DFT results

We ran hybrid DFT (HSE06) on the (110) surface of Hf2TaNi (space group P4/mmm) (6.6 Å film) and found that its average DOS within approximately ±0.2 eV of the Fermi level is 0.647 states/eV per atom. When a (101)-oriented surface of Ru2Ir3Zn (space group P4/mmm, tetragonal) (13.1-Å-thick slab) is calculated with vdW-DF, the average DOS within approximately ±0.2 eV of the Fermi level is 0.948 states/eV per atom. When a (001)-oriented film of LaAuIn (around 12 Å in thickness, indices relative to the ordered structure's axes, outermost La exchanged for Sr) is calculated with HISS+SOC, the average DOS within approximately ±0.2 eV of the Fermi level is 0.564 states/eV per atom. We ran DFT (r2SCAN) on Ti3TaAl2C2 (space group P3m1, trigonal) and found that its average DOS within approximately ±0.2 eV of the Fermi level is 0.340 states/eV per atom. We ran MVS on Zr4CN3 (space group P4/mmm, tetragonal) and found that its average DOS within approximately ±0.2 eV of the Fermi level is 0.287 states/eV per atom. We ran DFT (r2SCAN) on a (10-11)-oriented surface of Ca4Pt2Pd (space group R-3m, rhombohedral) (8.3-Å-thick slab) and found that its average DOS within approximately ±0.2 eV of the Fermi level is 0.467 states/eV per atom. We ran DFT (PBEsol) on a (110)-oriented surface of CsBiN (space group C2/m, monoclinic) (9.2-Å-thick slab) (remark: doubtful) and found that its average DOS within approximately ±0.2 eV of the Fermi level is 0.344 states/eV per atom. We ran MS1 on a (001)-oriented surface of WPd4 (space group I4/m, tetragonal) (9.6-Å-thick slab) and found that its average DOS within approximately ±0.2 eV of the Fermi level is 0.837 states/eV per atom. When a (10-11)-oriented surface of Ta2Mo5 (space group R-3m, rhombohedral) (11.4-Å-thick slab) is calculated with HSE12s, the average DOS within approximately ±0.2 eV of the Fermi level is 0.618 states/eV per atom. We ran r²SCAN+SOC on a (10-10)-oriented surface of RhCu5 (space group R32, rhombohedral) (7.6-Å-thick slab) and found that its average DOS within approximately ±0.2 eV of the Fermi level is 0.478 states/eV per atom. We ran r²SCAN+SOC on the (100) surface of YIrSi3 (space group I4mm) (4.2 Å film) and found that its average DOS within approximately ±0.2 eV of the Fermi level is 0.539 states/eV per atom. We ran DFT (PBEsol) on the (111) surface of L12 Pt3In (space group Pm-3m) (11.5 Å film) and found that its average DOS within approximately ±0.2 eV of the Fermi level is 0.873 states/eV per atom. When a (001)-oriented surface of YPt2Ge (space group Pnma, orthorhombic) (8.3-Å-thick slab) is calculated with MS-PBEl (remark: doubtful), the average DOS within approximately ±0.2 eV of the Fermi level is 0.394 states/eV per atom. We ran DFT (PBEsol) on the (10-10) surface of Au (space group Fm-3m) (11.1 Å film) (remark: doubtful) and found that its average DOS within approximately ±0.2 eV of the Fermi level is 0.289 states/eV per atom. We ran DFT (r2SCAN) on Sr3ZnIn (space group Cmcm) and found that its average DOS within approximately ±0.2 eV of the Fermi level is 0.588 states/eV per atom. When the (100) surface of beta-WB (space group Cmcm) (9.5 Å film) is calculated with r²SCAN+rVV10, the average DOS within approximately ±0.2 eV of the Fermi level is 0.403 states/eV per atom.